Ta41Si23 (space group P422) by DFT (r2SCAN) => volumetric mass density 13.12 g/cm³, cohesive energy 7.39 eV per atom, electronic DOS g(E_F) 0.33 per eV per atom